| Crystal | System | Functional | Remark | Total energy minus that of the AcB CbA stacking [meV per unit cell] | Interlayer distance between facing atomic planes [Å] | Interlayer shear phonon frequency with the layers treated as rigid [cm-1] | LB mode frequency (rigid-layer approximation) [cm-1] |
|---|---|---|---|---|---|---|---|
| bilayer of BiTeCl (Te-Bi-Cl from the bottom) on BiTeCl (Cl-Bi-Te from the bottom) in AcB AcB stacking | stacking listed bottom to top, anions in uppercase | r²SCAN+rVV10 | not checked against measurements | -8.89 | 3.273 | 14.0 | 22.1 |